unimolecular decomposition of isolated InH⁺ to In and H⁺ / ωB97M-V//ωB97X-D3(BJ) (remark: not checked against measurements) / ΔE_diss(0 K): 7.91 eV
dissociation of gas-phase RuI(CO)⁺ into Ru(CO)⁺ and I / ωB97M-V//ωB97X-D3(BJ) (remark: not checked against measurements) / ΔE_diss(0 K): 1.67 eV
gas-phase bond cleavage in AcOH⁺ yielding neutral H and a rearranged isomer of OAc⁺, parent molecule: acetic acid / ωB97M-V//ωB97X-D3(BJ) (remark: not checked against measurements) / ΔE_diss(0 K): 1.84 eV
gas-phase dissociation SnH2(vinyl)⁺ → SnH2 + C2H3⁺ / ωB97M-V//ωB97X-D3(BJ) (remark: not checked against measurements) / ΔE_diss(0 K): 3.55 eV
loss of H⁻ from gaseous MnH(CO)2⁻ to give Mn(CO)2 / ωB97M-V//ωB97X-D3(BJ) (remark: not checked against measurements; spin-contaminated) / ΔE_diss(0 K): 3.22 eV
dissociation of gas-phase SiClI2⁺ into SiClI⁺ and I / ωB97M-V//ωB97X-D3(BJ) (remark: not checked against measurements) / ΔE_diss(0 K): 3.06 eV
the gas-phase dissociation Se(OH)(OiPr)⁺ → Se(OiPr) + OH⁺ / ωB97M-V//ωB97X-D3(BJ) (remark: not checked against measurements; the ion is at best metastable) / ΔE_diss(0 K): 7.59 eV
the gas-phase dissociation GeCl3(OSiMe3)⁺ → GeCl3 + OSiMe3⁺ (rearranged) / ωB97M-V//ωB97X-D3(BJ) (remark: not checked against measurements) / ΔE_diss(0 K): 0.89 eV